## NiAl(001)/PbTiO3(001)/NiAl(001) capacitor (P4mm film, Ni-terminated electrodes) under short-circuit boundary conditions, 16-cation-plane film, TiO2-terminated at the bottom and PbO-terminated at the top, NiAl (CsCl type) strained to the film in-plane lattice, sharp interfaces, single domain, polarization up, toward the top electrode
RPBE on r2SCAN+rVV10 geometries results
remark: not checked against measurements
Ez in the film (+z along the out-of-plane polarization): -1.7 MV/cm

## shorted capacitor of tetragonal (P42/nmc) Hf0.5Zr0.5O2 (100) between RuAl(110) electrodes, 8 cation planes thick, ordered alloy, clamped to the polar phase's lattice, pseudocubic indices, fourfold axis in the plane along the polar phase's long axis, CsCl-type RuAl strained to fit the film, abrupt single-domain model
LDA on r2SCAN+rVV10 geometries results
remark: not checked against measurements
strength of the electric field in the film perpendicular to its plane: 0.1 MV/cm

## ferroelectric t-PbTiO3(001) (P4mm) between (001)-oriented platinum plates with no voltage across them, 17-cation-plane film, TiO2-ended, fcc Pt epitaxially strained to the film, abrupt interfaces, one polar domain, outermost cation layer at the top interface 100 % Al, positive bound charge at the top interface
PBEsol on r2SCAN+rVV10 geometries results
remark: not checked against measurements; carriers spilled into the film in r2SCAN+rVV10, so barriers and fields reflect a pinned band edge, not the interface
Ez in the film (+z along the out-of-plane polarization): -2.3 MV/cm

## ZrO2(100) thin-film capacitor (tetragonal P42/nmc phase, Ru(0001) electrodes, short-circuited), 8 cation planes thick, clamped to the polar phase's lattice, pseudocubic indices, fourfold axis in the plane along the polar phase's long axis, hcp Ru strained to fit the film, abrupt single-domain model
RPBE on r2SCAN+rVV10 geometries results
remark: not checked against measurements; the electrode is strained by up to 5.5%; the film's middle turned polar
strength of the electric field in the film perpendicular to its plane: 1.2 MV/cm

## wurtzite Al0.67Sc0.33N(0001) film sandwiched between two Pt(111) electrodes under short-circuit boundary conditions, N = 8 cation planes, ordered alloy, minority cation in zigzag chains, fcc Pt strained to the film, abrupt monodomain model, Ru monolayer substituted for the interfacial electrode plane at the top, polarization directed at the top interface
r2SCAN+rVV10 results
remark: not checked against measurements
Ez in the film (+z along the out-of-plane polarization): 0.2 MV/cm

## MFM capacitor at V = 0 (film: Pca21 HfO2 (111), both electrodes: Ru (0001)), 6 cation planes thick, hcp Ru strained to fit the film, abrupt single-domain model, polarization counted from cubic fluorite, with 1/2 O added for each outermost cation at its top interface, polarized toward the top interface
TASK on r2SCAN+rVV10 geometries results
remark: not checked against measurements
Ez in the film (+z along the out-of-plane polarization): 4.3 MV/cm

## CoSi2(001)/Pca2_1-Hf0.5Zr0.5O2(001)/CoSi2(001) junction in short circuit with Si termination of both electrodes, 8 cation planes thick, ordered alloy, fluorite-type CoSi2 strained to fit the film, abrupt single-domain model, polarization counted from cubic fluorite, with 1/2 N added for each outermost cation at its top interface, polarized toward the top interface
LDA on r2SCAN+rVV10 geometries results
remark: not checked against measurements; the electrode is strained by up to 5.1%
Ez in the film (+z along the out-of-plane polarization): -2.3 MV/cm

## a shorted capacitor of polar (Pca21) Hf0.5Zr0.5O2 (111) between Rh(111) electrodes, 6 cation planes thick, ordered alloy, fcc Rh strained to fit the film, abrupt single-domain model, polarization counted from cubic fluorite, with 1 O removed for each outermost cation at its top interface, polarized toward the top interface
RPBE on r2SCAN+rVV10 geometries results
remark: not checked against measurements
Ez in the film (+z along the out-of-plane polarization): -3.3 MV/cm

## shorted FeCAP made of (001)-oriented Pca21 HfO2 and (111)-oriented, titanium-terminated TiN electrodes, 8 cation planes thick, rock-salt TiN strained to fit the film, abrupt single-domain model, polarization counted from cubic fluorite, with 1/2 O removed for each outermost cation at its top interface, polarized toward the top interface
r2SCAN+rVV10 results
remark: not checked against measurements
Ez in the film (+z along the out-of-plane polarization): -3.8 MV/cm

## a shorted capacitor of polar (Pca21) Hf0.5Zr0.5O2 (001) between Re(0001) electrodes, 8 cation planes thick, ordered alloy, hcp Re strained to fit the film, abrupt single-domain model, polarization counted from cubic fluorite
TASK on r2SCAN+rVV10 geometries results
remark: not checked against measurements; the electrode is strained by up to 5.5%
Ez in the film (+z along the out-of-plane polarization): 5.7 MV/cm

## MoSi2(001)/Pca2_1-Hf0.5Zr0.5O2(001)/MoSi2(001) junction in short circuit with Si termination of both electrodes, 8 cation planes thick, ordered alloy, tetragonal MoSi2 strained to fit the film, abrupt single-domain model, polarization counted from cubic fluorite
LDA on r2SCAN+rVV10 geometries results
remark: not checked against measurements
Ez in the film (+z along the out-of-plane polarization): 5.2 MV/cm

## a shorted capacitor of wurtzite Al0.67Sc0.33N (0001) between Ti-ended TiN(111) electrodes, 8 cation planes thick, ordered alloy with zigzag chains of the rarer cation, rock-salt TiN strained to fit the film, abrupt single-domain model, with Hf in place of all the outermost cations at its top interface, polarized toward the top interface
RPBE on r2SCAN+rVV10 geometries results
remark: not checked against measurements; the electrode is strained by up to 5.6%
Ez in the film (+z along the out-of-plane polarization): 2.0 MV/cm